Simulation summary

- SiH adlayer on the Rh(100) surface, lateral cell area: 1.16 nm²: rev-vdW-DF2 work function at a coverage of 0.9 per nm² 5.34 eV, average QTAIM (Bader) charge per adsorbate at 0.9 nm⁻² 0.68 e, work function at a coverage of 5.2 per nm² 5.10 eV, average QTAIM (Bader) charge per adsorbate at 5.2 nm⁻² 0.70 e, work function at a coverage of 7.7 per nm² 4.96 eV, average QTAIM (Bader) charge per adsorbate at 7.7 nm⁻² 0.74 e